compound  symmetry  case  method  remark  result
CaAl2O4 (101) surface  P21/m, no. 11  outermost layer AlO, subsurface AlO3  r2SCAN  -  surface energy 1.22 J/m2
Co2Fe0.25Ti0.75Ga  Fm-3m, no. 225  statistically disordered mixed crystal  r2SCAN  -  volume 12.0 Å³/atom
LiTbSe2  R-3m, no. 166  substitutional Zr on the Tb site (ZrTb)  r2SCAN with HSE06 band edges  further charges may be stable  emission width at 300 K (hole capture at charge 0) 0.33 eV
Ti2Si2O7 (110) surface  C2/m, no. 12  outermost layer 2 O, subsurface Ti, from the bulk band edges  HSE06  -  electron affinity 2.54 eV
Zr5Sn3S (11-22) surface  P63/mcm, no. 193  outermost layer Sn, subsurface 2 Zr  r2SCAN  -  tensile surface stress averaged over directions 1.5 N/m
Ba3TiO5  I4/mcm, no. 140  -  r2SCAN  -  nearest neighbours (Ti–O) 1.81 Å; nearest neighbours (Ba–O) 2.65 Å
wurtzite AlN  -  Ca-Li pair (CaAl–LiAl)  PBE0  -  binding energy (positive if they attract) (Ca_Al(0) + Li_Al(0) → Ca_Al–Li_Al(0)) 1.18 eV; binding energy (positive if they attract) (Ca_Al(-1) + Li_Al(-1) → Ca_Al–Li_Al(-2)) -0.02 eV; binding energy (positive if they attract) (Ca_Al(-1) + Li_Al(-2) → Ca_Al–Li_Al(-3)) -0.86 eV
normal spinel MgAl2O4  -  Mg hopping between interstitial positions, ion charge: 2, path: the easiest  r2SCAN on a learned potential's paths  -  migration barrier 0.24 eV